According to r2SCAN+U, BaVO3 [P1] has an energy of formation of -2.89 eV per atom.